C6H10Cl4N4Sn (space group P-1), at 1 GPa
functional: HSE06+D3
V/N: 13 Å³ per atom